Computed values

diamond cubic Si (space group Fd$\bar{3}$m, No. 227), substitutional Zn dopant adjacent to a substitutional C dopant, charge 0, spin 1, about C3v symmetry, nucleus: Si with 4 Si at 2.36 to 2.37 Å, 3.85 Å from the atom with the most spin, mean of 3 alike | r2SCAN on HSE06 geometries (remark: the isotropic part lacks core polarization) | ²⁹Si a$_{iso}$: -5.42 MHz | silicon-29 dipolar hyperfine coupling constant (A∥ − A$_{iso}$)/2: -1.64 MHz
alpha-quartz O$_2$Si, missing O atom adjacent to Hf at the Si position, charge +1, spin 1/2, about C1 symmetry, nucleus: O with 1 Si at 1.63 Å and 1 Hf at 1.88 Å, 4.57 Å from the atom with the most spin | HSE06 (remark: this charge is never the stable one) | N$_p$↑ − N$_p$↓ in the atom's PAW sphere: 0.011 electrons
one Li atom on free-standing graphene with a V$_1$ defect (single C vacancy) | r2SCAN+rVV10 (remark: not checked against measurements) | trans-sheet penetration energy barrier measured from the as-landed position: 2.77 eV
gas-phase reaction Al(N(CH3)2)2Cl → AlH(N(CH3)2)Cl + CH3NCH2 | ωB97M(2)//PBE0-D3(BJ) (remark: not checked against measurements) | heat of reaction, ΔH, at 298 K: 165.1 kJ/mol